Relaxed structures from a DFT study of Cu on Ge's site in Ge4SeS3 (P-1)

They can include metastable forms and reference structures, such as a clean host or a free molecule. Learned potentials proposed many of the starting structures, and made any amorphous part.

A periodic cell (CuGe71S54Se18, atomic moments summing to 0.8 μB), relaxed in r2SCAN+rVV10:
144
Lattice="6.8548 8.5378 -10.6638 6.9353 8.5062 10.6651 10.3842 -8.4173 -10.6642" pbc="T T T"
Ge 14.526 1.135 -17.427
Ge 14.26 -0.908 -14.642
Ge 16.479 1.864 -14.637
Ge 13.08 4.744 -14.639
Ge 18.852 4.773 -14.64
Se 13.218 2.218 -14.404
Se 18.987 2.245 -14.402
S 16.629 -0.538 -14.339
S 15.449 5.103 -14.33
S 21.222 5.134 -14.33
S 11.494 -3.418 -12.254
S 13.763 -0.595 -12.272
S 10.304 2.233 -12.258
S 16.075 2.265 -12.259
S 12.585 5.055 -12.269
S 18.362 5.081 -12.268
Ge 11.378 -0.998 -11.967
Ge 10.197 4.655 -11.977
Ge 15.974 4.684 -11.972
Ge 13.705 1.82 -11.921
Ge 12.524 7.473 -11.919
Ge 18.307 7.497 -11.903
Ge 12.82 -4.51 -9.377
Ge 9.32 -1.68 -9.404
Ge 15.094 -1.651 -9.418
Ge 11.64 1.142 -9.366
Ge 17.415 1.162 -9.358
Ge 8.144 3.971 -9.434
Ge 13.908 3.994 -9.425
Ge 19.681 4.014 -9.416
Ge 10.459 6.785 -9.374
Ge 16.227 6.817 -9.365
Ge 22.004 6.836 -9.368
S 10.472 -4.804 -9.111
S 12.733 -2.079 -9.083
S 9.254 0.745 -9.073
S 15.031 0.762 -9.07
S 11.534 3.563 -9.081
S 17.308 3.581 -9.077
S 8.083 6.379 -9.078
S 13.843 6.407 -9.075
S 19.611 6.415 -9.07
S 10.353 9.204 -9.091
S 16.12 9.236 -9.086
S 21.788 9.194 -9.114
Cu 9.99 -6.942 -9.019
S 7.578 -4.98 -7.025
S 6.394 0.68 -7.009
S 12.163 0.724 -7.006
S 5.224 6.333 -7.001
S 10.979 6.371 -7.019
S 16.745 6.389 -7.007
Se 7.474 9.201 -7.026
Se 13.196 9.258 -6.957
Se 9.783 -2.039 -6.914
Se 8.614 3.582 -6.95
Se 14.387 3.604 -6.935
Se 18.941 9.283 -6.913
Ge 9.958 -4.57 -6.755
Ge 6.542 -1.726 -6.721
Ge 12.303 -1.676 -6.718
Ge 8.763 1.053 -6.702
Ge 14.532 1.08 -6.703
Ge 5.364 3.932 -6.722
Ge 11.121 3.97 -6.712
Ge 16.892 3.989 -6.711
Ge 7.587 6.722 -6.722
Ge 13.347 6.738 -6.708
Ge 19.111 6.752 -6.705
Ge 9.929 9.605 -6.736
Ge 15.707 9.638 -6.722
Ge 8.463 -1.031 -3.957
Ge 14.233 -0.998 -3.959
Ge 5.032 1.862 -3.958
Ge 10.825 1.887 -3.961
Ge 7.274 4.63 -3.961
Ge 13.052 4.652 -3.955
Ge 18.825 4.68 -3.955
Ge 9.648 7.536 -3.977
Ge 15.416 7.564 -3.961
Ge 11.865 10.308 -3.962
Ge 17.644 10.328 -3.96
Ge 14.231 13.232 -3.955
Ge 16.588 1.923 -3.949
Se 5.196 -0.664 -3.741
Se 10.97 -0.638 -3.727
Se 16.737 -0.605 -3.723
S 7.403 2.227 -3.661
S 13.194 2.251 -3.661
Se 4.013 4.984 -3.731
Se 9.784 5.009 -3.733
Se 15.558 5.039 -3.726
S 12.017 7.905 -3.668
S 17.787 7.927 -3.66
Se 14.371 10.704 -3.736
S 16.606 13.578 -3.668
S 18.962 2.28 -3.649
S 2.283 -0.664 -1.602
S 8.043 -0.623 -1.592
S 13.823 -0.603 -1.592
S 4.534 2.175 -1.586
S 10.324 2.2 -1.594
S 16.107 2.229 -1.582
S 6.87 5.038 -1.596
S 12.646 5.058 -1.586
S 9.146 7.854 -1.61
S 14.919 7.887 -1.593
S 11.455 10.713 -1.598
S 13.742 13.556 -1.584
Ge 2.152 1.762 -1.291
Ge 7.938 1.798 -1.303
Ge 13.723 1.822 -1.298
Ge 6.759 7.459 -1.314
Ge 12.532 7.481 -1.305
Ge 9.084 10.269 -1.251
Ge 11.352 13.139 -1.304
Ge 4.492 4.596 -1.242
Ge 10.272 4.616 -1.244
Ge 16.056 4.641 -1.23
Ge 14.864 10.302 -1.248
Ge 13.689 15.97 -1.232
Ge 5.865 1.108 1.218
Ge 10.469 6.789 1.241
Ge 11.649 1.129 1.258
Ge 8.208 3.925 1.297
Ge 13.99 3.948 1.298
Ge 12.813 9.606 1.3
S 5.82 3.526 1.584
S 11.599 3.551 1.589
S 8.098 6.347 1.584
S 13.877 6.373 1.578
S 10.423 9.204 1.591
S 12.705 12.027 1.579
S 2.953 3.467 3.658
S 8.727 3.503 3.653
Se 5.193 6.363 3.731
Se 10.97 6.386 3.718
S 7.554 9.154 3.664
Se 9.788 12.037 3.733
Ge 5.321 3.831 3.953
Ge 11.101 3.861 3.956
Ge 7.701 6.751 3.956
Ge 9.926 9.511 3.963
Ge 9.623 7.445 6.703

A periodic cell (CuGe31S24Se8, charge -1), relaxed in r2SCAN+rVV10 with forces of up to 0.11 eV/Å left:
64
Lattice="2.3529 -11.3034 -0.0003 -11.5463 -0.0593 -0.0006 -3.515 2.8268 -10.6645" pbc="T T T"
Cu -1.952 -6.682 -9.831
Ge -10.321 -4.645 -9.361
Ge -13.741 -1.809 -9.372
Ge -7.994 -1.814 -9.378
Ge -5.682 1.044 -9.357
Ge -6.833 -7.511 -9.35
Ge -4.484 -4.65 -9.314
Ge -11.465 1.004 -9.313
S -3.611 -7.923 -9.113
S -12.667 -4.851 -9.096
S -10.356 -2.216 -9.059
S -9.208 -7.901 -9.021
S -6.877 -5.071 -9.034
S -4.584 -2.221 -9.05
S -13.837 0.612 -9.035
S -8.075 0.578 -9.048
Se -0.617 -7.745 -7.123
S -9.768 -5.05 -7
S -3.938 -5.07 -6.987
S -10.917 0.583 -6.955
S -5.16 0.634 -6.997
Se -6.342 -7.848 -6.86
Se -7.495 -2.194 -6.891
Se -1.745 -2.095 -6.878
Ge -3.777 -7.492 -6.763
Ge -9.754 -7.459 -6.66
Ge -7.396 -4.731 -6.683
Ge -1.554 -4.66 -6.741
Ge -10.778 -1.811 -6.685
Ge -4.974 -1.762 -6.697
Ge -8.547 0.944 -6.676
Ge -2.801 1.141 -6.661
Ge -1.916 -6.752 -3.997
Ge -11.073 -3.913 -3.952
Ge -8.833 -1.163 -3.953
Ge -3.065 -1.096 -3.957
Ge -9.878 -9.574 -3.931
Ge -4.157 -9.536 -3.949
Ge -7.679 -6.809 -3.943
Ge -5.294 -3.892 -3.946
S -1.784 -9.149 -3.653
Se -10.946 -6.441 -3.724
Se -5.166 -6.419 -3.705
Se -12.103 -0.777 -3.671
Se -6.329 -0.76 -3.716
S -7.522 -9.207 -3.585
S -8.697 -3.562 -3.636
S -2.926 -3.502 -3.636
S -4.633 -9.204 -1.566
S -8.077 -6.362 -1.564
S -2.298 -6.325 -1.59
S -5.77 -3.546 -1.579
S -0.012 -3.501 -1.563
S -9.201 -0.755 -1.577
S -3.473 -0.661 -1.582
S 1.13 -9.129 -1.508
Ge -1.279 -9.546 -1.282
Ge -8.164 -3.942 -1.264
Ge -2.41 -3.913 -1.272
Ge -7 -9.648 -1.216
Ge -4.665 -6.776 -1.208
Ge -10.457 -6.741 -1.222
Ge -11.582 -1.163 -1.165
Ge -5.835 -1.124 -1.212

A periodic cell (CuGe31S24Se8, charge -1), relaxed in r2SCAN+rVV10:
64
Lattice="2.3529 -11.3034 -0.0003 -11.5463 -0.0593 -0.0006 -3.515 2.8268 -10.6645" pbc="T T T"
Cu -1.841 -6.751 -9.615
Ge -6.846 -7.468 -9.393
Ge -10.33 -4.604 -9.382
Ge -13.744 -1.789 -9.398
Ge -8.005 -1.779 -9.405
Ge -11.47 1.039 -9.352
Ge -5.703 1.075 -9.384
Ge -4.484 -4.624 -9.335
S -9.215 -7.865 -9.064
S -3.653 -7.887 -9.15
S -6.887 -5.032 -9.071
S -12.687 -4.791 -9.127
S -10.367 -2.181 -9.089
S -4.59 -2.194 -9.086
S -13.844 0.636 -9.084
S -8.089 0.61 -9.077
Se -0.643 -7.703 -7.274
S -9.783 -5.013 -7.026
S -3.962 -5.033 -7.006
S -10.925 0.621 -6.993
S -5.166 0.663 -7.032
Se -6.379 -7.812 -6.897
Se -7.495 -2.165 -6.923
Se -1.754 -2.046 -6.901
Ge -3.822 -7.463 -6.786
Ge -1.569 -4.612 -6.766
Ge -9.789 -7.426 -6.715
Ge -7.407 -4.701 -6.719
Ge -10.782 -1.768 -6.715
Ge -4.974 -1.732 -6.735
Ge -8.559 0.979 -6.705
Ge -2.808 1.183 -6.732
Ge -4.136 -9.506 -3.977
Ge -7.685 -6.782 -3.976
Ge -1.91 -6.737 -4.009
Ge -11.083 -3.905 -3.977
Ge -5.311 -3.862 -3.981
Ge -8.854 -1.13 -3.983
Ge -3.082 -1.068 -3.989
Ge -9.905 -9.537 -3.909
Se -6.343 -0.731 -3.752
S -1.763 -9.127 -3.666
Se -10.944 -6.436 -3.737
Se -5.173 -6.388 -3.738
S -8.712 -3.532 -3.667
S -2.943 -3.473 -3.672
Se -12.118 -0.755 -3.713
S -7.527 -9.179 -3.622
S -4.628 -9.175 -1.599
S -8.073 -6.339 -1.592
S -2.307 -6.3 -1.618
S -5.786 -3.513 -1.613
S -0.022 -3.483 -1.599
S -9.221 -0.722 -1.611
S -3.48 -0.649 -1.609
S 1.177 -9.142 -1.488
Ge -7.005 -9.609 -1.259
Ge -1.245 -9.544 -1.275
Ge -8.175 -3.919 -1.299
Ge -2.416 -3.887 -1.308
Ge -5.852 -1.092 -1.251
Ge -4.672 -6.751 -1.239
Ge -10.44 -6.749 -1.218
Ge -11.604 -1.142 -1.214

A periodic cell (CuGe31S24Se8, charge -3), relaxed in r2SCAN+rVV10 with forces of up to 0.17 eV/Å left:
64
Lattice="2.3529 -11.3034 -0.0003 -11.5463 -0.0593 -0.0006 -3.515 2.8268 -10.6645" pbc="T T T"
Cu -1.493 -7.005 -10.405
Ge -6.851 -7.519 -9.4
Ge -10.271 -4.679 -9.41
Ge -4.458 -4.696 -9.381
Ge -13.752 -1.83 -9.399
Ge -8.033 -1.811 -9.435
Ge -5.659 0.998 -9.423
Ge -11.477 0.982 -9.335
S -3.398 -7.937 -9.223
S -12.611 -5.05 -9.209
S -6.861 -5.085 -9.057
S -4.579 -2.269 -9.066
S -10.39 -2.231 -9.053
S -8.095 0.593 -9.067
S -9.234 -7.907 -9.04
S -13.851 0.593 -9.014
S -3.869 -5.151 -7.067
S -9.733 -5.078 -7.009
S -10.933 0.58 -6.962
S -5.157 0.585 -7.012
Se -6.28 -7.862 -6.915
Se -0.56 -7.809 -6.899
Ge -3.678 -7.571 -6.908
Ge -1.483 -4.777 -6.884
Se -7.493 -2.2 -6.933
Se -1.718 -2.193 -6.912
Ge -7.378 -4.729 -6.696
Ge -10.775 -1.82 -6.686
Ge -4.985 -1.801 -6.699
Ge -8.546 0.931 -6.7
Ge -9.632 -7.488 -6.643
Ge -2.791 1.02 -6.611
Ge -1.761 -6.896 -4.262
Ge -4.138 -9.534 -3.954
Ge -9.978 -9.508 -3.923
Ge -5.263 -3.926 -3.889
Ge -11.151 -3.84 -3.888
S -1.707 -9.272 -3.77
Ge -7.688 -6.851 -3.846
Se -10.873 -6.396 -3.836
Ge -8.929 -1.07 -3.839
Ge -3.055 -1.117 -3.841
Se -5.156 -6.449 -3.686
S -8.744 -3.483 -3.66
Se -6.389 -0.775 -3.746
S -2.901 -3.54 -3.584
Se -12.141 -0.677 -3.455
S -7.662 -9.205 -3.358
S 0.9 -8.945 -1.654
S -2.203 -6.444 -1.698
S -4.399 -9.265 -1.628
S 0.059 -3.699 -1.557
S -5.814 -3.543 -1.558
S -8.155 -6.284 -1.548
S -3.564 -0.652 -1.536
Ge -1.476 -9.458 -1.371
S -9.188 -0.771 -1.44
Ge 0.911 -6.497 -1.315
Ge -2.268 -4.061 -1.253
Ge -8.229 -3.886 -1.311
Ge -4.536 -6.93 -1.238
Ge -5.914 -1.098 -1.247
Ge -7.338 -9.783 -0.904
Ge -11.544 -0.781 -0.869

A periodic cell (CuGe71S54Se18, atomic moments summing to 0.7 μB), relaxed in r2SCAN+rVV10:
144
Lattice="6.8548 8.5378 -10.6638 6.9353 8.5062 10.6651 10.3842 -8.4173 -10.6642" pbc="T T T"
Ge 14.523 1.152 -17.422
Ge 14.258 -0.908 -14.646
Ge 16.471 1.869 -14.628
Ge 13.083 4.744 -14.64
Ge 18.854 4.774 -14.641
Se 14.394 -3.432 -14.398
Se 13.214 2.219 -14.403
Se 18.979 2.246 -14.406
S 16.623 -0.533 -14.335
S 15.449 5.114 -14.324
S 21.22 5.14 -14.327
S 13.766 -0.582 -12.281
S 16.072 2.278 -12.25
S 12.586 5.067 -12.274
S 18.363 5.094 -12.274
S 11.486 -3.407 -12.246
S 10.3 2.243 -12.246
Ge 11.381 -0.988 -11.966
Ge 10.198 4.664 -11.976
Ge 15.976 4.696 -11.968
Ge 13.703 1.834 -11.916
Ge 12.527 7.483 -11.919
Ge 18.313 7.51 -11.903
Ge 12.808 -4.499 -9.373
Ge 9.316 -1.666 -9.404
Ge 15.09 -1.647 -9.415
Ge 11.627 1.148 -9.367
Ge 17.409 1.162 -9.363
Ge 8.14 3.975 -9.43
Ge 13.903 4.003 -9.42
Ge 19.677 4.022 -9.415
Ge 10.456 6.787 -9.378
Ge 16.226 6.821 -9.365
Ge 21.997 6.851 -9.368
S 10.459 -4.769 -9.099
S 12.732 -2.073 -9.084
S 9.241 0.76 -9.064
S 15.024 0.768 -9.061
S 11.532 3.567 -9.087
S 17.306 3.578 -9.083
S 8.081 6.383 -9.071
S 13.841 6.419 -9.066
S 19.604 6.425 -9.059
S 10.346 9.206 -9.102
S 16.113 9.238 -9.091
S 21.784 9.208 -9.108
Cu 9.976 -6.904 -9.023
S 7.568 -4.96 -7.017
S 6.386 0.699 -7.012
S 12.161 0.739 -7.008
S 5.22 6.344 -7.007
S 10.976 6.383 -7.022
S 16.744 6.396 -7.009
Se 7.469 9.221 -7.031
Se 13.193 9.268 -6.966
Se 9.785 -2.017 -6.912
Se 8.614 3.608 -6.94
Se 14.39 3.617 -6.934
Se 18.934 9.298 -6.912
Ge 9.921 9.621 -6.753
Ge 9.948 -4.546 -6.738
Ge 6.538 -1.707 -6.727
Ge 12.305 -1.661 -6.721
Ge 8.75 1.084 -6.697
Ge 14.528 1.093 -6.697
Ge 5.37 3.944 -6.733
Ge 11.123 3.981 -6.721
Ge 16.898 3.994 -6.718
Ge 7.577 6.746 -6.717
Ge 13.341 6.749 -6.703
Ge 19.105 6.765 -6.698
Ge 15.711 9.65 -6.731
Ge 8.456 -1.019 -3.952
Ge 5.035 1.865 -3.964
Ge 10.826 1.889 -3.964
Ge 16.592 1.924 -3.954
Ge 7.27 4.642 -3.954
Ge 9.647 7.538 -3.982
Ge 15.416 7.566 -3.966
Ge 11.857 10.313 -3.951
Ge 14.235 13.233 -3.961
Ge 14.226 -0.993 -3.948
Ge 13.049 4.657 -3.944
Ge 18.821 4.685 -3.944
Ge 17.638 10.336 -3.947
Se 5.186 -0.662 -3.739
Se 10.963 -0.635 -3.722
Se 16.732 -0.604 -3.72
S 7.4 2.238 -3.661
S 13.191 2.256 -3.658
Se 9.783 5.013 -3.736
Se 15.557 5.043 -3.724
S 12.012 7.909 -3.665
S 17.782 7.931 -3.654
Se 14.364 10.705 -3.73
S 16.606 13.583 -3.666
S 18.964 2.283 -3.648
S 2.285 -0.651 -1.599
S 8.043 -0.607 -1.586
S 13.825 -0.583 -1.582
S 4.533 2.182 -1.596
S 10.325 2.212 -1.598
S 16.112 2.234 -1.588
S 6.861 5.052 -1.591
S 12.64 5.072 -1.578
S 9.149 7.868 -1.619
S 14.924 7.896 -1.603
S 11.454 10.727 -1.589
S 13.746 13.566 -1.595
Ge 2.149 1.773 -1.289
Ge 7.937 1.812 -1.305
Ge 13.724 1.84 -1.295
Ge 6.762 7.471 -1.315
Ge 12.537 7.493 -1.305
Ge 9.084 10.283 -1.255
Ge 11.356 13.152 -1.302
Ge 4.487 4.606 -1.243
Ge 10.269 4.63 -1.245
Ge 16.051 4.649 -1.229
Ge 14.864 10.31 -1.243
Ge 13.695 15.98 -1.229
Ge 5.852 1.116 1.214
Ge 10.475 6.792 1.237
Ge 11.641 1.137 1.265
Ge 8.199 3.93 1.298
Ge 13.977 3.963 1.31
Ge 12.801 9.614 1.298
S 5.812 3.532 1.591
S 11.586 3.555 1.598
S 8.105 6.352 1.575
S 13.878 6.387 1.576
S 10.412 9.208 1.599
S 12.703 12.034 1.568
S 2.953 3.483 3.657
S 8.724 3.516 3.652
Se 5.19 6.372 3.738
Se 10.961 6.408 3.724
S 7.553 9.167 3.66
Se 9.793 12.059 3.734
Ge 7.698 6.763 3.943
Ge 5.317 3.844 3.958
Ge 11.094 3.884 3.962
Ge 9.92 9.535 3.966
Ge 9.613 7.452 6.707

A periodic cell (CuGe31S24Se8, atomic moments summing to 0.8 μB), relaxed in r2SCAN+rVV10 with forces of up to 0.16 eV/Å left:
64
Lattice="2.3529 -11.3034 -0.0003 -11.5463 -0.0593 -0.0006 -3.515 2.8268 -10.6645" pbc="T T T"
Cu -1.241 -8.733 -9.384
Ge -6.798 -7.449 -9.411
Ge -10.459 -4.565 -9.426
Ge -8.072 -1.779 -9.421
Ge -5.805 0.938 -9.357
Ge -4.487 -4.697 -9.333
Ge -2.158 -1.957 -9.342
Ge -11.424 1.045 -9.289
S -3.377 -7.98 -9.187
S -9.148 -7.865 -9.059
S -6.898 -5.047 -9.081
S -12.798 -4.777 -9.139
S -4.544 -2.292 -9.064
S -10.413 -2.151 -9.061
S -8.183 0.617 -9.039
S -13.813 0.682 -8.996
Se -0.603 -7.721 -7.242
S -9.815 -4.999 -7.063
S -3.944 -5.102 -7.003
S -5.192 0.582 -6.996
Se -6.252 -7.813 -6.943
Se -7.508 -2.167 -6.939
S -10.939 0.65 -6.937
Ge -3.703 -7.511 -6.826
Ge -1.572 -4.641 -6.803
Se -1.761 -2.043 -6.831
Ge -9.703 -7.38 -6.734
Ge -7.447 -4.69 -6.733
Ge -10.782 -1.763 -6.676
Ge -4.985 -1.819 -6.703
Ge -8.562 0.988 -6.66
Ge -2.838 1.104 -6.611
Ge -9.937 -9.472 -3.968
Ge -4.159 -9.504 -3.981
Ge -7.692 -6.741 -3.979
Ge -1.966 -6.697 -3.952
Ge -5.317 -3.864 -3.969
Ge -8.841 -1.127 -3.995
Ge -11.109 -3.836 -3.939
Ge -3.118 -1.078 -3.944
Se -10.986 -6.365 -3.755
S -7.554 -9.138 -3.66
S -1.792 -9.108 -3.685
Se -5.182 -6.385 -3.742
S -8.724 -3.518 -3.662
S -2.945 -3.48 -3.66
Se -12.161 -0.689 -3.67
Se -6.349 -0.725 -3.718
S -4.668 -9.16 -1.608
S 1.143 -9.105 -1.612
S -8.094 -6.327 -1.602
S -2.32 -6.294 -1.585
S -5.799 -3.517 -1.592
S -9.245 -0.678 -1.622
S -3.476 -0.658 -1.58
S -0.044 -3.413 -1.537
Ge -7.051 -9.547 -1.295
Ge -1.233 -9.528 -1.306
Ge -10.467 -6.759 -1.261
Ge -8.197 -3.902 -1.294
Ge -2.453 -3.865 -1.289
Ge -4.704 -6.741 -1.237
Ge -11.568 -1.09 -1.242
Ge -5.854 -1.098 -1.219

A periodic cell (CuGe31S24Se8, charge +1), relaxed in HSE06:
64
Lattice="2.3529 -11.3034 -0.0003 -11.5463 -0.0593 -0.0006 -3.515 2.8268 -10.6645" pbc="T T T"
Ge -6.825 -7.441 -9.437
Ge -10.249 -4.652 -9.356
Ge -4.469 -4.635 -9.355
Ge -13.731 -1.845 -9.386
Ge -7.977 -1.789 -9.394
Ge -11.444 1.007 -9.402
Ge -5.674 1.033 -9.373
S -9.178 -7.903 -9.052
S -3.549 -7.938 -9.064
S -6.855 -5.038 -9.057
S -12.591 -4.87 -9.057
S -10.318 -2.237 -9.051
S -4.545 -2.219 -9.065
S -13.8 0.581 -9.069
Cu -1.588 -6.943 -9.015
S -8.035 0.597 -9.017
S -10.902 0.592 -7.072
Se -6.373 -7.819 -6.964
Se -0.523 -7.795 -7.018
S -9.696 -5.084 -6.992
S -3.936 -5.045 -7.024
S -5.093 0.612 -7.027
Se -7.452 -2.182 -6.922
Se -1.722 -2.072 -6.915
Ge -9.638 -7.463 -6.719
Ge -3.866 -7.452 -6.718
Ge -7.331 -4.715 -6.694
Ge -1.567 -4.603 -6.704
Ge -10.743 -1.788 -6.707
Ge -4.94 -1.785 -6.711
Ge -8.561 0.973 -6.678
Ge -2.766 1.046 -6.746
Ge -9.907 -9.551 -3.999
Ge -4.166 -9.506 -3.972
Ge -7.702 -6.791 -3.971
Ge -1.948 -6.726 -3.969
Ge -11.096 -3.903 -3.993
Ge -5.335 -3.857 -3.992
Ge -8.882 -1.139 -3.964
Ge -3.097 -1.076 -4.001
Se -5.196 -6.387 -3.751
S -7.547 -9.184 -3.661
Se -10.983 -6.428 -3.746
S -8.73 -3.532 -3.653
S -2.975 -3.464 -3.666
Se -12.144 -0.757 -3.737
Se -6.384 -0.722 -3.73
S -1.821 -9.113 -3.643
S 1.115 -9.15 -1.664
S -3.517 -0.652 -1.652
S -4.666 -9.175 -1.628
S -8.099 -6.366 -1.618
S -2.333 -6.306 -1.615
S -5.82 -3.524 -1.628
S -0.05 -3.495 -1.628
S -9.27 -0.708 -1.613
Ge -7.046 -9.59 -1.305
Ge -1.25 -9.554 -1.311
Ge -10.472 -6.8 -1.275
Ge -4.698 -6.756 -1.262
Ge -8.194 -3.954 -1.319
Ge -2.424 -3.892 -1.315
Ge -11.643 -1.163 -1.254
Ge -5.87 -1.12 -1.267

A periodic cell (CuGe31S24Se8, net moment 1 μB), relaxed in HSE06:
64
Lattice="2.3529 -11.3034 -0.0003 -11.5463 -0.0593 -0.0006 -3.515 2.8268 -10.6645" pbc="T T T"
Ge -6.853 -7.438 -9.427
Ge -10.261 -4.633 -9.365
Ge -4.5 -4.624 -9.366
Ge -8.01 -1.794 -9.401
Ge -2.236 -1.764 -9.407
Ge -11.467 1.01 -9.379
Ge -5.692 1.008 -9.369
S -3.56 -7.95 -9.078
S -9.214 -7.883 -9.071
S -6.886 -5.024 -9.073
S -12.605 -4.881 -9.085
S -10.36 -2.222 -9.07
S -4.605 -2.209 -9.077
S -13.846 0.604 -9.089
S -8.075 0.602 -9.06
Cu -1.587 -6.965 -9.044
Se -0.569 -7.774 -7.024
S -9.726 -5.058 -7.009
S -3.951 -5.045 -7.035
S -10.933 0.606 -7.034
S -5.133 0.611 -7.02
Se -6.392 -7.808 -6.938
Se -7.498 -2.167 -6.92
Se -1.767 -2.062 -6.918
Ge -2.792 1.034 -6.758
Ge -3.874 -7.46 -6.731
Ge -9.648 -7.444 -6.738
Ge -7.359 -4.695 -6.712
Ge -1.585 -4.593 -6.734
Ge -10.786 -1.783 -6.716
Ge -4.984 -1.787 -6.716
Ge -8.574 0.971 -6.712
Ge -9.893 -9.547 -3.959
Ge -4.143 -9.515 -3.957
Ge -7.682 -6.791 -3.962
Ge -1.921 -6.735 -3.957
Ge -11.078 -3.905 -3.962
Ge -5.307 -3.869 -3.971
Ge -8.848 -1.145 -3.973
Ge -3.073 -1.093 -3.98
Se -5.171 -6.4 -3.75
S -1.784 -9.128 -3.653
Se -10.95 -6.433 -3.742
S -8.709 -3.54 -3.662
S -2.942 -3.49 -3.669
Se -12.109 -0.771 -3.743
Se -6.343 -0.74 -3.749
S -7.523 -9.183 -3.644
S -4.63 -9.186 -1.601
S 1.152 -9.148 -1.611
S -8.068 -6.356 -1.606
S -2.304 -6.316 -1.595
S -5.786 -3.53 -1.612
S -0.02 -3.499 -1.6
S -9.232 -0.718 -1.616
S -3.473 -0.67 -1.623
Ge -7.007 -9.602 -1.298
Ge -1.221 -9.561 -1.308
Ge -10.437 -6.795 -1.26
Ge -4.673 -6.761 -1.258
Ge -8.172 -3.94 -1.318
Ge -2.411 -3.897 -1.314
Ge -11.613 -1.154 -1.259
Ge -5.838 -1.114 -1.27

A periodic cell (CuGe31S24Se8, charge -1), relaxed in HSE06:
64
Lattice="2.3529 -11.3034 -0.0003 -11.5463 -0.0593 -0.0006 -3.515 2.8268 -10.6645" pbc="T T T"
Ge -6.87 -7.457 -9.403
Ge -10.327 -4.633 -9.385
Ge -4.505 -4.62 -9.365
Ge -8.037 -1.775 -9.417
Ge -2.246 -1.725 -9.416
Ge -11.492 1.027 -9.361
Ge -5.703 1.068 -9.378
S -3.577 -7.89 -9.174
S -12.67 -4.898 -9.165
S -9.238 -7.874 -9.054
S -6.899 -5.03 -9.087
S -10.389 -2.201 -9.086
S -4.618 -2.196 -9.092
S -13.867 0.632 -9.066
S -8.1 0.618 -9.078
Cu -1.541 -7.017 -8.827
S -9.768 -5.042 -7.032
S -3.965 -5.036 -7.048
S -10.944 0.615 -7.015
S -5.162 0.646 -7.029
Se -6.374 -7.806 -6.917
Se -7.521 -2.159 -6.939
Se -1.775 -2.09 -6.931
Se -0.532 -7.812 -6.82
Ge -3.838 -7.466 -6.835
Ge -1.576 -4.625 -6.823
Ge -9.615 -7.444 -6.69
Ge -7.403 -4.69 -6.74
Ge -10.806 -1.778 -6.732
Ge -5.009 -1.746 -6.741
Ge -8.576 0.976 -6.726
Ge -2.784 1.007 -6.69
Ge -9.904 -9.538 -3.975
Ge -4.123 -9.519 -3.967
Ge -7.661 -6.782 -3.97
Ge -1.861 -6.784 -4.004
Ge -11.072 -3.918 -3.964
Ge -5.286 -3.882 -3.981
Ge -8.849 -1.142 -3.974
Ge -3.075 -1.114 -3.987
Se -6.341 -0.746 -3.751
S -7.528 -9.177 -3.654
Se -10.906 -6.433 -3.707
Se -5.145 -6.403 -3.75
S -8.708 -3.536 -3.656
S -2.928 -3.51 -3.664
Se -12.115 -0.768 -3.749
S -1.763 -9.172 -3.638
S -4.628 -9.189 -1.61
S 1.176 -9.159 -1.626
S -8.041 -6.348 -1.599
S -2.285 -6.329 -1.616
S -5.777 -3.534 -1.619
S -0.018 -3.492 -1.603
S -9.24 -0.708 -1.622
S -3.464 -0.687 -1.622
Ge -7.009 -9.589 -1.305
Ge -1.192 -9.573 -1.277
Ge -4.647 -6.767 -1.259
Ge -8.16 -3.938 -1.308
Ge -2.402 -3.922 -1.308
Ge -11.625 -1.145 -1.262
Ge -5.828 -1.12 -1.267
Ge -10.404 -6.811 -1.209

A periodic cell (CuGe31S24Se8, charge -2, net moment 1 μB), relaxed in HSE06:
64
Lattice="2.3529 -11.3034 -0.0003 -11.5463 -0.0593 -0.0006 -3.515 2.8268 -10.6645" pbc="T T T"
Cu -1.215 -7.276 -9.608
Ge -6.772 -7.411 -9.541
Ge -2.254 -1.834 -9.512
Ge -10.372 -4.557 -9.363
Ge -4.491 -4.637 -9.399
Ge -8.055 -1.77 -9.427
Ge -11.416 0.927 -9.429
Ge -5.772 1.091 -9.392
S -3.495 -7.875 -9.188
S -12.681 -4.957 -9.171
S -9.156 -7.917 -9.109
S -6.878 -5.014 -9.099
S -4.612 -2.229 -9.093
S -13.838 0.567 -9.145
S -10.407 -2.174 -9.028
S -8.132 0.633 -9.045
Se -0.586 -7.768 -7.135
S -3.939 -5.059 -7.076
S -5.182 0.65 -7.065
Se -6.356 -7.782 -7.015
S -9.778 -5.018 -7.041
Se -1.795 -2.093 -6.978
S -11.01 0.674 -7.04
Ge -3.803 -7.473 -6.851
Se -7.523 -2.157 -6.949
Ge -1.563 -4.652 -6.839
Ge -7.402 -4.691 -6.737
Ge -5.015 -1.742 -6.731
Ge -8.642 1.033 -6.666
Ge -2.829 1.097 -6.703
Ge -9.741 -7.407 -6.621
Ge -10.888 -1.706 -6.611
Ge -9.842 -9.581 -4.087
Ge -7.662 -6.887 -4.031
Ge -1.887 -6.766 -4.036
Ge -5.265 -3.885 -3.961
Ge -2.971 -1.094 -3.987
Ge -4.183 -9.468 -3.867
Ge -11.147 -3.833 -3.863
Se -10.92 -6.395 -3.836
Se -5.143 -6.414 -3.77
Ge -8.934 -1.04 -3.803
Se -6.382 -0.709 -3.759
S -7.561 -9.192 -3.674
S -1.764 -9.161 -3.747
S -2.904 -3.505 -3.657
Se -12.064 -0.749 -3.657
S -8.767 -3.456 -3.644
S 1.146 -9.123 -1.733
S -8.073 -6.344 -1.664
S -2.261 -6.343 -1.663
S -5.793 -3.524 -1.622
S -3.478 -0.651 -1.646
S -4.49 -9.192 -1.53
S 0.001 -3.587 -1.515
Ge -1.213 -9.514 -1.397
Ge -10.443 -6.796 -1.351
S -9.087 -0.846 -1.364
Ge -4.621 -6.846 -1.287
Ge -8.184 -3.956 -1.338
Ge -2.343 -3.938 -1.307
Ge -5.826 -1.091 -1.317
Ge -11.333 -1.066 -0.572
Ge -7.041 -9.992 -0.36
